Simulation summary

Within ωB97M-V/SMD//B3LYP-D4, the aqueous cleavage of the Ta-O bond of TaO(OH)2-OTaO(OH)2 (a cluster model of Ta2O5) by oxalic acid (3 further explicit waters, etchant at 1 mol/L) (remark: this method missed its lab check; includes the metal's uptake of water; the metal may hold too few waters; forms with a further bridge, which can be much lower, were left out) is found to have a free energy of the pre-reaction complex with respect to the isolated reactants at 25 °C of -62.7 kJ/mol and a ΔG$_{PC}$ relative to isolated reactants (T = 25 °C) of -96.1 kJ/mol.
Within ωB97M-V/SMD//B3LYP-D4, water-induced B–N bond scission in aqueous B(OH)$_{2}$-NHSiH$_{3}$ (a molecular model of SiBN) (3 further explicit waters, in pure water, associative path) (remark: this method missed its lab check) is found to have a free energy of the pre-reaction complex with respect to the isolated reactants at 25 °C of 14.5 kJ/mol, a relative Gibbs energy of intermediate 1 (adduct, 25 °C, separated reactants = 0) of 66.3 kJ/mol, a ΔG(separated reactants → TS2) at 25 °C with 3 H transfers in TS2 of 85.6 kJ/mol, a Gibbs free energy of the second intermediate (adduct) relative to the separated reactants at 25 °C of 21.6 kJ/mol, a relative Gibbs energy of TS3 (B-N scission, 25 °C, separated reactants = 0) of 29.1 kJ/mol and a ΔG$_{PC}$ relative to isolated reactants (T = 25 °C) of -3.2 kJ/mol.
Within ωB97M-V/SMD//B3LYP-D4, the aqueous cleavage of the Si-N bond of Si(NH2)2F-NHSiH3 (a cluster model of silicon nitride) by HF with H3O⁺ (3 further explicit waters, etchant at 1 mol/L, its parts already together, associative path) (remark: this method missed its lab check) is found to have a free energy of the pre-reaction complex with respect to the isolated reactants at 25 °C of -12.2 kJ/mol, a G(TS1) − ΣG(isolated reactants) at 25 °C (Si–F bond formation and 3 H transfers) of -6.3 kJ/mol, a relative Gibbs energy of intermediate 1 (adduct, 25 °C, separated reactants = 0) of -97.4 kJ/mol, a ΔG(separated reactants → transition state 2) for forming the Si–O bond at 25 °C of -86.3 kJ/mol, a Gibbs free energy of the second intermediate (adduct) relative to the separated reactants at 25 °C of -115.0 kJ/mol and a relative Gibbs energy of intermediate 3 (adduct, 25 °C, separated reactants = 0) of -96.6 kJ/mol.
Within r²SCAN-D4/SMD//B3LYP-D4, the aqueous cleavage of the Si-O bond of Si(OH)F2-OSiH3 (a cluster model of SiO2) by water (helped by HF) (3 further explicit waters, etchant at 1 mol/L, associative path) (remark: this method missed its lab check) is found to have a free energy of the pre-reaction complex with respect to the isolated reactants at 25 °C of 11.9 kJ/mol, a ΔG‡(TS1) vs. separated reactants (Si–O formation, 25 °C) of 37.8 kJ/mol, a relative Gibbs energy of intermediate 1 (adduct, 25 °C, separated reactants = 0) of 23.1 kJ/mol, a ΔG(separated reactants → TS2) at 25 °C with 3 H transfers in TS2 of 33.4 kJ/mol, a Gibbs free energy of the second intermediate (adduct) relative to the separated reactants at 25 °C of 27.3 kJ/mol and a G$_{rel}$ of the 3rd TS (H transfer, T = 25 °C, zero at separated reactants) of 42.0 kJ/mol.
Within ωB97M-V/SMD//B3LYP-D4, the oxidative attack of H$_{2}$O$_{2}$ on the Si–Si bond of the SiGe model cluster Si(GeH$_{3}$)(SiH$_{3}$)(OH)-SiH$_{3}$ in aqueous solution (3 further explicit waters, etchant at 1 mol/L, multistep oxidation) (remark: this method missed its lab check) is found to have a free energy of the pre-reaction complex with respect to the isolated reactants at 25 °C of 19.5 kJ/mol, a ΔG of the adduct intermediate with respect to the separate reactants at 25 °C of 76.7 kJ/mol, a G(TS2) − G(separated reactants) at 25 °C (TS2: Si–O formation, Si–Si and O–O cleavage, 2 H transfers) of 105.9 kJ/mol and a ΔG$_{PC}$ relative to isolated reactants (T = 25 °C) of -500.6 kJ/mol.
Within ωB97M-V/C-PCM//B3LYP-D4, the aqueous cleavage of the Si-H bond of SiF3-H by HF (3 further explicit waters, etchant at 1 mol/L, associative path) (remark: this method missed its lab check) is found to have a free energy of the pre-reaction complex with respect to the isolated reactants at 25 °C of 29.2 kJ/mol, a relative Gibbs energy of intermediate 1 (adduct, 25 °C, separated reactants = 0) of 14.0 kJ/mol, a ΔG(separated reactants → transition state 2) for forming the Si–O bond at 25 °C of 46.5 kJ/mol, a Gibbs free energy of the second intermediate (adduct) relative to the separated reactants at 25 °C of 37.4 kJ/mol, a Gibbs energy of the third transition state relative to the separated reactants (Si-H breaks and H transfer, 25 °C) of 60.7 kJ/mol and a ΔG$_{PC}$ relative to isolated reactants (T = 25 °C) of -73.2 kJ/mol.
Within DLPNO-CCSD(T)/CBS//B3LYP-D4 plus ωB97M-V/SMD solvation, Si-O cleavage by aqueous HF/HCl in a Si(OH)$_{3}$-OSiH$_{3}$ cluster representing SiO$_{2}$ (3 further explicit waters, etchant at 1 mol/L, its parts already together, associative path) (remark: this method missed its lab check) is found to have a free energy of the pre-reaction complex with respect to the isolated reactants at 25 °C of 14.0 kJ/mol, a free energy of TS1 (Si–F formation with H transfer) relative to the isolated reactants at 25 °C of 61.8 kJ/mol, a relative Gibbs energy of intermediate 1 (adduct, 25 °C, separated reactants = 0) of 38.2 kJ/mol, a relative Gibbs energy of TS2 (hydrogen transfer, 25 °C, separated reactants as zero) of 42.9 kJ/mol, a Gibbs free energy of the second intermediate (adduct) relative to the separated reactants at 25 °C of 31.5 kJ/mol and a ΔG$_{PC}$ relative to isolated reactants (T = 25 °C) of 2.6 kJ/mol.
Within r²SCAN-D4/SMD//B3LYP-D4, the aqueous cleavage of the Si-N bond of Si(SiH3)(NH2)2-NHSiH3 (a cluster model of silicon-rich nitride) by water (3 further explicit waters, in pure water, associative path) (remark: this method missed its lab check) is found to have a free energy of the pre-reaction complex with respect to the isolated reactants at 25 °C of 9.5 kJ/mol, a ΔG‡(TS1) vs. separated reactants (Si–O formation, 25 °C) of 62.1 kJ/mol, a relative Gibbs energy of intermediate 1 (adduct, 25 °C, separated reactants = 0) of -14.7 kJ/mol, a relative Gibbs energy of TS2 (hydrogen transfer, 25 °C, separated reactants as zero) of 17.0 kJ/mol, a Gibbs free energy of the second intermediate (adduct) relative to the separated reactants at 25 °C of 17.8 kJ/mol and a relative Gibbs energy of intermediate 3 (adduct, 25 °C, separated reactants = 0) of 2.7 kJ/mol.
Si–Ge bond oxidation in SiF$_{3}$-GeH$_{3}$ (SiGe cluster model) by aqueous H$_{2}$O$_{2}$ (3 further explicit waters, etchant at 1 mol/L, multistep oxidation) was studied in ωB97M-V/SMD//B3LYP-D4 (remark: this method missed its lab check), where its free energy of the pre-reaction complex with respect to the isolated reactants at 25 °C equals 27.4 kJ/mol, its free energy of TS1 (Si–O formation with H transfer) relative to the isolated reactants at 25 °C equals 37.3 kJ/mol, its ΔG of the adduct intermediate with respect to the separate reactants at 25 °C equals 33.2 kJ/mol, its Gibbs free energy change from the free reactants to the second transition state (Ge–O bond forms as the Si–Ge and O–O bonds break and hydrogen is transferred) at 25 °C equals 62.1 kJ/mol and its ΔG$_{PC}$ relative to isolated reactants (T = 25 °C) equals -449.3 kJ/mol.
H$_{3}$O⁺-assisted hydrolysis of Ga(OH)$_{2}$(H$_{2}$O)–PH$_{2}$ (a cluster mimicking GaP) at the Ga–P bond in water (no further explicit waters, etchant at 1 mol/L, hydrolysis) was studied in PBE0-D3(BJ)/SMD//B3LYP-D4 (remark: this method missed its lab check; includes the metal's uptake of water; the metal may hold too few waters; with so few waters the separated reactants lie too high, so the etchant seems too reactive), where its free energy of the pre-reaction complex with respect to the isolated reactants at 25 °C equals -68.3 kJ/mol, its Gibbs energy of the first transition state relative to the separated reactants (2 H transfers, 25 °C) equals 2.6 kJ/mol, its ΔG(intermediate) vs. separated reactants (bond intact, no new ligand on the metal except H2O, 25 °C) equals -53.4 kJ/mol, its free energy of the second transition state (Ga–P bond breaking) relative to the isolated reactants at 25 °C equals -36.3 kJ/mol and its ΔG$_{PC}$ relative to isolated reactants (T = 25 °C) equals -44.9 kJ/mol.
the aqueous cleavage of the Ge-Ge bond of GeH2(GeH3)-GeH3 (a cluster model of germanium) by water (helped by NH3) (3 further explicit waters, etchant at 1 mol/L, direct path with no adduct) was studied in ωB97M-V/SMD//B3LYP-D4 (remark: this method missed its lab check), where its free energy of the pre-reaction complex with respect to the isolated reactants at 25 °C equals 28.3 kJ/mol, its ΔG of the intermediate vs. separated reactants (bond broken, new group bound to the center, 25 °C) equals 115.5 kJ/mol, its relative Gibbs energy of TS2 (hydrogen transfer, 25 °C, separated reactants as zero) equals 145.1 kJ/mol and its ΔG$_{PC}$ relative to isolated reactants (T = 25 °C) equals 41.1 kJ/mol.
Within PBE0-D3(BJ)/SMD//B3LYP-D4, the wet-etch step in which aqueous HF$_{2}$⁻ breaks the Ge-Sn bond of the GeSn cluster model GeH$_{2}$(OH)-SnH$_{3}$ (3 further explicit waters, etchant at 1 mol/L, direct path with no adduct) (remark: this method missed its lab check) is found to have a free energy of the pre-reaction complex with respect to the isolated reactants at 25 °C of 24.1 kJ/mol, a Gibbs energy of the first intermediate relative to the separated reactants (with the bond broken and a new group on the center, 25 °C) of 88.3 kJ/mol, a free energy of the second transition state (Ge–F bond formation and hydrogen transfer) with respect to the isolated reactants at 25 °C of 91.6 kJ/mol, a relative free energy of the bond-cleaved second intermediate bearing a new group on its center (25 °C, sum of isolated reactants set to zero) of 92.2 kJ/mol, a G$_{rel}$ of the 3rd TS (H transfer, T = 25 °C, zero at separated reactants) of 108.6 kJ/mol and a ΔG$_{PC}$ relative to isolated reactants (T = 25 °C) of 32.4 kJ/mol.
the aqueous cleavage of the Si-O bond of Si(OH)2F-OSi(OH)3 (a cluster model of SiO2) by water (helped by NH4⁺) (3 further explicit waters, etchant at 1 mol/L, associative path) was studied in LC-ωPBE-D3(BJ)/SMD//B3LYP-D4 (remark: this method missed its lab check), where its free energy of the pre-reaction complex with respect to the isolated reactants at 25 °C equals 10.1 kJ/mol, its ΔG‡(TS1) vs. separated reactants (Si–O formation, 25 °C) equals 46.9 kJ/mol, its relative Gibbs energy of intermediate 1 (adduct, 25 °C, separated reactants = 0) equals 37.2 kJ/mol, its relative Gibbs energy of TS2 (hydrogen transfer, 25 °C, separated reactants as zero) equals 57.4 kJ/mol, its Gibbs free energy of the second intermediate (adduct) relative to the separated reactants at 25 °C equals 50.9 kJ/mol and its G$_{rel}$ of the 3rd TS (H transfer, T = 25 °C, zero at separated reactants) equals 57.6 kJ/mol.
aqueous-phase scission of the tin–oxygen bond in Sn(OH)$_{2}$F-OSn(OH)$_{3}$ (a molecular model for SnO$_{2}$) by HF (3 further explicit waters, etchant at 1 mol/L, a path on which the metal first binds the new group) was studied in PBE0-D3(BJ)/SMD//B3LYP-D4 (remark: this method missed its lab check; includes the metal's uptake of water; the metal may hold too few waters; forms with a further bridge, which can be much lower, were left out), where its free energy of the pre-reaction complex with respect to the isolated reactants at 25 °C equals -71.7 kJ/mol, its G(TS1) − ΣG(isolated reactants) at 25 °C (Sn–F bond formation and 2 H transfers) equals -51.3 kJ/mol, its relative Gibbs energy ΔG of the intermediate (bond uncleaved, incoming non-water group bound to the metal, 25 °C, separated reactants as zero) equals -98.2 kJ/mol and its ΔG$_{PC}$ relative to isolated reactants (T = 25 °C) equals -88.9 kJ/mol.
Within ωB97M-V/SMD//B3LYP-D4, the aqueous oxidation of the Ge-Si bond of GeH2(SiH3)-SiH3 (a cluster model of SiGe) by HO2⁻ (3 further explicit waters, etchant at 1 mol/L, multistep oxidation) (remark: this method missed its lab check) is found to have a free energy of the pre-reaction complex with respect to the isolated reactants at 25 °C of 15.1 kJ/mol, a ΔG‡(TS1) vs. separated reactants (Si–O formation, 25 °C) of 34.1 kJ/mol, a ΔG(INT) vs. separated reactants (bond intact, 25 °C) of 12.9 kJ/mol, a Gibbs energy of the second transition state relative to the separated reactants (Ge-O forms, Ge-Si breaks and O-O breaks, 25 °C) of 44.2 kJ/mol and a ΔG$_{PC}$ relative to isolated reactants (T = 25 °C) of -417.6 kJ/mol.
splitting of SiF$_{3}$–CH$_{3}$ (a cluster mimicking low-k organosilica) at the Si–C bond by HF under aqueous conditions (3 further explicit waters, etchant at 1 mol/L, associative path) was studied in LC-ωPBE-D3(BJ)/SMD//B3LYP-D4 (remark: this method missed its lab check), where its free energy of the pre-reaction complex with respect to the isolated reactants at 25 °C equals 32.7 kJ/mol, its G(TS1) − ΣG(isolated reactants) at 25 °C (Si–F bond formation and 2 H transfers) equals 47.1 kJ/mol, its ΔG of the adduct intermediate with respect to the separate reactants at 25 °C equals 29.9 kJ/mol, its Gibbs energy of the second transition state relative to the separated reactants (Si-O forms, Si-C breaks and 2 H transfers, 25 °C) equals 141.8 kJ/mol and its ΔG$_{PC}$ relative to isolated reactants (T = 25 °C) equals -63.3 kJ/mol.